Simulation summary

| Formula | Symmetry | Functional | Density of states within about 0.2 eV of the Fermi level [states/eV per atom] |
|---|---|---|---|
| NNbSn3 | Pm-3m | revTPSS | 0.660 |
| Ta5W2 | C2/m | vdW-DF3-opt2 | 0.931 |